Simulation summary

We ran GGA-PBE on Cu2ZnTiS4 [Pmn21, No. 31] and found that its hole eff. mass (directional harmonic avg.) is 0.901 m0.
We ran PBEsol+U on MgZnO2 [Pmn21] and found that its compression modulus is 135 GPa.